Calculated properties

Compound & System & Functional & Remark & ⟨E$_{ads}$⟩ per N, reference NH$_3$(g) − 3/2 H$_2$(g), negative if exothermic [eV] \\
\hline
Rh(211) step surface with an atomic N adlayer & N coverage of 9.9 atoms/nm² & BEEF-vdW on rescaled rev-vdW-DF2 geometries & the same calculation in rev-vdW-DF2 missed its lab check on pure metals; metastable, as a structure with two adatoms bonded lies lower & 1.06 \\